Computed values

## H-covered InN(0001) surface, reaction SiH2Cl2(g) + H* → SiH2Cl* + HCl(g) (exchange with a surface group; the molecule's Cl atom bonds to the surface group's H atom, and the rest of the molecule stays on the surface) at a surface In atom, three out of four top-layer atoms carry H, 1.30 nm² simulation cell
HSE06-D3(BJ)//r²SCAN+rVV10 results
remark: not checked against measurements
precursor-state adsorption energy before reaction (negative = bound): -0.79 eV

## BN (space group F-43m), N on B's site, net spin 1 μB at charge -1 and 0 μB at charge -2, in a metastable form at charge -2
HSE06 results
ΔQ (-1/-2): 0.84 amu^½ Å
maximum atomic displacement between charge states -1 and -2: 0.13 Å

## reaction AlCpI2* → AlCpI* + I* on Al/Rh-terminated RhAl(110)
r²SCAN+rVV10//rev-vdW-DF2 results
remark: the same calculation in rev-vdW-DF2 missed its lab check
transition-state energy referenced to the vapour-phase reactant: -3.28 eV

## WO3 glass, one Ar atom, TS geometry at one supercell's bottleneck, centred 2.71 Å from the nearest atom of the empty host, with a closest Ar–O contact of 2.97 Å
r²SCAN+rVV10 results
remark: a learned potential made the glass; its cells are open ones, with large voids; a lower path may be missing; the top is approximate, as no saddle converged
guest harm. vib. freq. (highest, glass fixed): 110 cm-1
2nd highest harmonic eigenfrequency of the guest with the glass immobilised: 40 cm-1

## Si3N4 (amorphous, surface F: 4.3 nm⁻², surface NH: 4.3 nm⁻²), etch step (*N)2(*NH)SiF + HF(g) + H2O(g) → (*N)(*NH)SiF2 + *NH + H2O(g) (HF breaking the Si-N back bond (to *N), with H2O as the proton's relay), cleavage of the 1.80 Å bond of the Si initially coordinated by F at 1.59 Å and N at 1.69, 1.80 and 1.84 Å, cell area 1.16 nm²
rev-vdW-DF2//r²SCAN+rVV10 results
remark: r2SCAN+rVV10 missed its lab check on barriers; a lower path may exist; its edge-sharing tetrahedra may be unusually reactive; one patch of a glass that a learned potential made; one site of one small amorphous model; the surface is metastable, as it has a lower form
activation energy from the adsorbed state: 1.17 eV
energy of the transition state with respect to the infinitely separated reactants: 0.01 eV
activation energy of the reverse reaction starting from the adsorbed products: 0.58 eV

## amorphous multicomponent oxide with In, Ga and Zn cations in a mole ratio of 2:3:1, O atom (of a hydroxyl; neighbours Ga at 1.85 Å (which has 4 O), Zn at 2.11 Å (5 O); H at 0.980 Å; 0.98 Å from the defect) at interstitial H (charge -1; as a hydroxyl; nearest metals Ga at 2.3 Å, Zn at 2.5 Å, Zn at 2.8 Å, Ga at 2.9 Å and In at 2.9 Å)
HSE06 ΔSCF on r²SCAN geometries results
remark: a learned potential made the glass; it may ionize in a larger cell; metals trap two of the electrons, and in HSE06 such forms are almost never as stable as charge +1; without the cell's charged background, about 0.2 eV higher per unit of positive charge
EB(O 1s) − ⟨EB(O 1s, defect-free film)⟩: 1.20 eV

## α-cristobalite SiO2(101) with 4.9 single silanols per nm², band of the Si-O stretch of OH bonded to Si (mixed with the bend of OH bonded to Si; the lower in wavenumber of 2 such; 2 modes per cell) at the reacting site after the step O-SiH2I* + H2O → O-SiH2(OH)* + HI (earlier: SiH2I2 binds at O-H and loses I as HI), 1.6 nm² cell
PBEsol results
remark: not checked against measurements; the product may have lower forms; rough, from few k-points
in-plane infrared intensity Ix + Iy per cell: 160 km/mol

## (CH3)2NNH2* → CH3N(CH2)NH2* + H* on Ru(0001) already carrying 2.9 × 10¹⁴ CH2CHCH2/cm², simulation cell of 1.02 nm² in the surface plane
r²SCAN+rVV10//rev-vdW-DF2 results
remark: the same calculation in rev-vdW-DF2 missed its lab check on clean surfaces' barriers; any barrier to entering the layer is left out
transition-state energy referenced to the vapour-phase reactant: -0.84 eV

## the reaction CHNH2* → NH2* + CH* on Al/Ru-terminated RuAl(110)
harmonic transition-state theory on rev-vdW-DF2 results
remark: this method missed its lab check on barriers
log10 of the forward rate coefficient in s⁻¹ at 200 °C: 9.4
log10 of the forward rate coefficient in s⁻¹ at 300 °C: 10.1
log10 of the forward rate coefficient in s⁻¹ at 400 °C: 10.7
log10 of the backward rate constant in site⁻¹ s⁻¹ at 300 °C and unit coverages: 3.3

## NiAl (space group Pm-3m), Nb on Ni's site
RPBE on r²SCAN geometries results
remark: not checked against measurements
dissolution energy of Nb with elemental bulk Nb and Ni as reference states: 2.39 eV

## amorphous gallium zinc oxide with an atomic Ga:Zn ratio of 1:2, O atom (bonded to 4 Zn; 3.78 Å from the defect) at interstitial H (charge +1; as a hydroxyl; nearest metals Zn at 2.2 Å, Ga at 2.5 Å, Zn at 2.5 Å, Zn at 2.9 Å and Ga at 3.0 Å)
LAK on r²SCAN geometries results
remark: such values missed their lab check; a learned potential made the glass
¹⁷O QCC (C_Q): 2.37 MHz

## amorphous multicomponent oxide with In, Ga and Zn cations in a mole ratio of 1:4:1, Ga atom (bonded to 4 O; 3.80 Å from the defect) at an O vacancy holding one H (charge -1; as H on metal; the missing O was bonded to 1 In, 1 Ga and 1 Zn; nearest metals Ga at 1.7 Å, In at 2.0 Å, Zn at 2.2 Å, Ga at 3.2 Å and Ga at 3.7 Å)
HSE06 on r²SCAN geometries results
remark: such values missed their lab check; a learned potential made the glass; metals trap two of the electrons, and in HSE06 such forms are almost never as stable as charge +1
NQCC C_Q for Ga-71: 14.7 MHz

## O interstitial near the o-HfO2(100)/a-SiO2 interface, distance to interface 1 = 4.8 Å, in a-SiO2, CN(Si) = 2 at q = 0, CN(Si) = 2 at q = -2
HSE06 results
remark: one site in one model; the defect moves or rebonds away from this site; its depth differs with its charge; this method missed its lab check
trap level Et(0/-2) referenced to EV of orthorhombic HfO2: 2.87 eV
(0/-2) charge transition level relative to the o-HfO2 CBM, measured downward: 3.16 eV
ε(0/-2) − E_VBM, a-SiO2: 3.39 eV
EC − Et (0/-2, a-SiO2): 4.08 eV

## amorphous multicomponent oxide with In, Ga and Zn cations in a mole ratio of 3:1:2, O atom (bonded to 2 In and 2 Zn; 3.37 Å from the defect) at interstitial H (charge -1; as a hydroxyl; nearest metals In at 2.5 Å, In at 2.6 Å, Zn at 2.6 Å, Zn at 2.7 Å and Zn at 2.7 Å)
LAK on r²SCAN geometries results
remark: such values missed their lab check; a learned potential made the glass; metals trap two of the electrons, and in HSE06 such forms are almost never as stable as charge +1; includes a lasting rearrangement of the glass
¹⁷O QCC (C_Q): -2.03 MHz

## a 4-atom Mn cluster on θ-TaN(0001), with a full layer of NH in the places of the next N, unreacted with the surface
r²SCAN+rVV10 results
remark: this method missed its lab check; rests on an intact structure that is metastable against reacting with the surface; the program warned about an electronic state; the slab's magnetism may be an artefact; an idealized termination
heaped or upright form energy, taken relative to the flat-lying form: 1.17 eV

## INT2 on the aqueous-phase pathway for Si–N bond breaking by H3PO4 in the SiF3-N(SiH3)2 cluster model of silicon nitride, no further explicit waters, etchant at 1 mol/L, associative path; at this point: adduct
ωB97M-V/SMD//B3LYP-D4 results
Si-N WBO (bond to leaving group): 0.46
partial charge on the central Si from IAO population analysis: 2.02 e
charge of the departing N atom in the intrinsic atomic orbital basis: -1.10 e
Wiberg bond order (WBO) of the new silicon–oxygen bond: 0.62

## gas-phase dissociative ionization e⁻ + Sb(NEtMe)2(OH) → Sb(NEtMe)2 + OH⁺ + 2 e⁻
r²SCAN-D4//ωB97X-D3(BJ) results
remark: not checked against measurements
thermochemical threshold at 0 K: 16.54 eV

## initially bare 4H-SiC(11-20) after adsorption of 3.7 HBr per nm², lateral cell area of 1.07 nm²
r²SCAN+rVV10 results
pre-modification mean Bader charge of surface C that becomes bonded to 1 added H: -2.78 e
mean net atomic charge (Bader) after modification, surface C with 1 added H neighbours: -2.24 e
average backbond length to Si before the modification for surface C bound to 1 of the added H (intact backbonds only): 1.799 Å
average length of the unbroken C–Si back bonds after surface modification, for surface C atoms with 1 added H attached: 1.858 Å

## reaction ScCp2Cl* → ScCpCl* + (Cp)* on Al/Sc-terminated Al3Sc(111) precovered with 10.3 H per nm², simulation cell of 2.03 nm² in the surface plane
r²SCAN+rVV10//rev-vdW-DF2 results
remark: the same calculation in rev-vdW-DF2 missed its lab check on clean surfaces' barriers; DFT didn't follow the whole path; the clean surface's value is doubtful; it binds differently on the clean surface
coverage-induced shift of the transition-state energy from its clean-surface value, both relative to the gas phase: 1.14 eV

## overall reaction MoI4(g) + 10/3 SiH3CH3(g) -> MoSi2(s) + 4/3 SiI3CH3(g) + 4 H2(g) + 2 CH4(g)
rev-vdW-DF2 results
remark: this method missed its lab check, putting depositions too far uphill
ΔE_elec of reaction: -4.29 eV
Gibbs reaction energy at 200 °C, all gases at 1 bar each: -5.46 eV
Gibbs reaction energy at 300 °C, all gases at 1 bar each: -5.69 eV
Gibbs reaction energy at 400 °C, all gases at 1 bar each: -5.93 eV

## diamond cubic Si, complex formed by substitutional platinum and substitutional antimony, minimum-energy configuration at every charge state
DD-r²SCAN results
remark: the spin is unsure
transition level ε(−/0) measured from the VBM: 0.93 eV
∂(ε(0/-1) − E_VBM)/∂P: 0 meV/GPa
pressure dependence of the (0/-1) level depth below EC, d(EC − ET)/dP: -17 meV/GPa

## α-Al2O3 (space group R-3c), Mg on Al's site next to Zr on Al's site, in its lowest form at each charge
HSE06 results
remark: the supercell may bias an open shell's anisotropy; not checked against measurements
slope of defect formation energy vs. (001) biaxial tensile strain, charge state +1, Fermi level at VBM: -360 meV/%
strain derivative of the defect formation energy for uniaxial stress along [100] (tensile strain positive), charge state +1, EF at the VBM, minimum over defect orientations: -140 meV/%
max ∂E_form/∂ε for [100] uniaxial stress, tension positive, maximum taken over orientations, charge state q = +1, εF = VBM: -119 meV/%

## cubic MgO (space group Fm-3m), scandium substituting for magnesium, charge 0, spin 1/2, about D4h symmetry, nucleus: Mg with 6 O at 2.10 to 2.11 Å, 2.98 Å from the atom with the most spin, mean of 4 alike
PBEsol on HSE06 geometries results
remark: not a gapped ground state in this method; the isotropic part lacks core polarization
isotropic part of the ²⁵Mg hyperfine tensor: -4.37 MHz
b(²⁵Mg) = (A∥ − a)/2: -0.13 MHz

## monoclinic Ga2O3, cobalt substituting for gallium, Ga site surrounded by 6 O atoms averaging 2.00 Å away, m_tot(q = 0) = 2 μB, m_tot(q = -1) = 3 μB, q = 0 not in its ground-state configuration
HISS results
remark: a lower electronic state was found; the host also self-traps holes; such barriers missed their lab check, and real ones can be far lower
Marcus barrier for hole capture in charge state -1: 0.24 eV